Computed values

At the r2SCAN+rVV10 level, the yttrium rhodium arsenide Y$_{6}$RhAs$_{2}$ [P-62m, #189] shows an electrons per atom (filled shells, Y 4d) of 2.0, a band centre from the Fermi level (filled shells, Y 4d) of -1.99 eV, an electrons per atom (filled shells, Rh 4d) of 8.3, a band centre from the Fermi level (filled shells, Rh 4d) of -2.74 eV, an electrons per atom (filled shells, As 4s) of 1.5 and a band centre from the Fermi level (filled shells, As 4s) of -11.30 eV.

At the DFT-r2SCAN level, Ti$_{3}$Ni$_{2}$Al intermetallic [Pmc2$_{1}$, #26] shows an electrons per atom (filled shells, Ti 3d) of 3.0, a band centre from the Fermi level (filled shells, Ti 3d) of -1.89 eV, an electrons per atom (filled shells, Ni 3d) of 8.8, a band centre from the Fermi level (filled shells, Ni 3d) of -2.65 eV, an electrons per atom (filled shells, Al 3p) of 2.6 and a band centre from the Fermi level (filled shells, Al 3p) of -3.35 eV.

At the DFT-r2SCAN level, ScPd2Zn3 [P6/mmm] shows an electrons per atom (filled shells, Sc 3d) of 1.8, a band centre from the Fermi level (filled shells, Sc 3d) of -1.89 eV, an electrons per atom (filled shells, Pd 4d) of 9.5, a band centre from the Fermi level (filled shells, Pd 4d) of -3.40 eV, an electrons per atom (filled shells, Zn 3d) of 10 and a band centre from the Fermi level (filled shells, Zn 3d) of -7.54 eV.

According to DFT-r2SCAN, Mg2Ru2As [P4/mbm] has an electrons per atom (filled shells, Ru 4d) of 7.7, a band centre from the Fermi level (filled shells, Ru 4d) of -2.44 eV, an electrons per atom (filled shells, As 4s) of 1.6, a band centre from the Fermi level (filled shells, As 4s) of -12.56 eV, an electrons per atom (filled shells, As 4p) of 3.6 and a band centre from the Fermi level (filled shells, As 4p) of -5.03 eV.

At the DFT-r2SCAN level, HfZrNi$_{2}$Sn$_{2}$ intermetallic [Pm, #6] shows an electrons per atom (filled shells, Hf 5d) of 3.1, a band centre from the valence band top (filled shells, Hf 5d) of -2.08 eV, an electrons per atom (filled shells, Zr 4d) of 3.1, a band centre from the valence band top (filled shells, Zr 4d) of -1.95 eV, an electrons per atom (filled shells, Ni 3d) of 8.8 and a band centre from the valence band top (filled shells, Ni 3d) of -2.04 eV.

According to r2SCAN+rVV10, the rubidium yttrium niobium chloride RbYNb$_{6}$Cl$_{18}$ [R3, #146] has an electrons per atom (filled shells, Rb 4p) of 6.0, a band centre from the valence band top (filled shells, Rb 4p) of -11.21 eV, an electrons per atom (filled shells, Y 4d) of 1.6, an electrons per atom (filled shells, Nb 4d) of 3.8, a band centre from the valence band top (filled shells, Nb 4d) of -3.21 eV and an electrons per atom (filled shells, Cl 3p) of 5.4.

At the DFT-r2SCAN level, RhCuZn$_{2}$ intermetallic [P4/mmm, #123] shows an electrons per atom (filled shells, Rh 4d) of 8.8, a band centre from the Fermi level (filled shells, Rh 4d) of -2.52 eV, an electrons per atom (filled shells, Cu 3d) of 9.8, a band centre from the Fermi level (filled shells, Cu 3d) of -3.22 eV, an electrons per atom (filled shells, Zn 3d) of 10 and a band centre from the Fermi level (filled shells, Zn 3d) of -7.56 eV.

According to DFT-r2SCAN, the lutetium yttrium oxide LuY$_{7}$O$_{12}$ [I2$_{1}$2$_{1}$2$_{1}$, #24] has an electrons per atom (filled shells, Lu 5d) of 1.2, a band centre from the valence band top (filled shells, Lu 5d) of -2.05 eV, an electrons per atom (filled shells, Lu 4f) of 14, a band centre from the valence band top (filled shells, Lu 4f) of -1.34 eV, an electrons per atom (filled shells, Y 4d) of 1.2 and a band centre from the valence band top (filled shells, Y 4d) of -2.05 eV.

According to r2SCAN+rVV10, CeFI₂ [#194] has an electrons per atom (filled shells, Ce 5d) of 1.3, a band centre from the valence band top (filled shells, Ce 5d) of -3.59 eV, an electrons per atom (filled shells, Ce 4f) of 1.2, a band centre from the valence band top (filled shells, Ce 4f) of -0.24 eV, an electrons per atom (filled shells, I 5p) of 5.2 and a band centre from the valence band top (filled shells, I 5p) of -2.35 eV.

At the DFT-r2SCAN level, the barium lanthanum tantalum oxide Ba$_{3}$LaTa$_{2}$O$_{9}$ [P-3m1, #164] shows an electrons per atom (filled shells, Ba 5p) of 5.9, a band centre from the Fermi level (filled shells, Ba 5p) of -14.93 eV, an electrons per atom (filled shells, La 5d) of 1.4, a band centre from the Fermi level (filled shells, La 5d) of -5.84 eV, an electrons per atom (filled shells, La 4f) of 0.3 and a band centre from the Fermi level (filled shells, La 4f) of -5.31 eV.

At the DFT-r2SCAN level, YScO$_{2}$Se [P2$_{1}$/m, #11] shows an electrons per atom (filled shells, Y 4d) of 1.4, a band centre from the valence band top (filled shells, Y 4d) of -3.50 eV, an electrons per atom (filled shells, Sc 3d) of 1.3, a band centre from the valence band top (filled shells, Sc 3d) of -3.57 eV, an electrons per atom (filled shells, O 2p) of 4.9 and a band centre from the valence band top (filled shells, O 2p) of -3.61 eV.

At the DFT-r2SCAN level, Ca$_{8}$PtAg$_{2}$ intermetallic [Cm, #8] shows an electrons per atom (filled shells, Pt 5d) of 9.5, a band centre from the Fermi level (filled shells, Pt 5d) of -3.22 eV, an electrons per atom (filled shells, Ag 4d) of 9.9 and a band centre from the Fermi level (filled shells, Ag 4d) of -5.08 eV.